First-principles data

At the DFT (LDA) level, GeMoSi(1 1 0) surface [No. 107] (11.5 Å film) shows a density of states within about 0.2 eV of the Fermi energy of 0.532 states/eV per atom.

At the DFT (PBEsol) level, Bi₂O₃(0001) surface [No. 167] (9.2 Å film) shows an ionization potential of 4.00 eV.

Experiment gives bulk BLi2Pt3 (P4332) a band gap of 0 eV (a metal, no gap). At the r2SCAN+rVV10 level, BLi₂Pt₃(0 0 1) surface [No. 212] (6.8 Å film) shows a computed energy gap of 0.00 eV.

At the DFT (r2SCAN) level, a neutral Si self-interstitial in GeO₄Si [No. 20] (24-atom cell) shows a computed widest DOS gap near the Fermi level E_F of 2.902 eV and a computed electronic gap between occupied and empty levels of 2.902 eV.